Computed values

We ran rMS-RPBEl on TaAsO5 in P4/n (remark: doubtful) and found that its hole eff. mass (directional harmonic avg.) is 2.729 mₑ.
When GaB3P4 in Cm, No. 8 is calculated with GAM, the hole eff. mass (directional harmonic avg.) is 0.354 mₑ and the enthalpy of mixing ΔH_mix from the P63mc end members BP and GaP is 244.9 meV per atom.
When ScSbSe3 in P2_1/m, No. 11 is calculated with r2SCAN, the hole eff. mass (directional harmonic avg.) is 0.413 mₑ, the G_Hill is 14.26 GPa, the E_Hill is 35.61 GPa, the νH is 0.249 and the longitudinal wave speed cL in a polycrystal is 3.004 km/s.
We ran r²SCAN+SOC on CsAuC2 in P42/mmc (remark: doubtful) and found that its hole eff. mass (directional harmonic avg.) is 0.761 mₑ.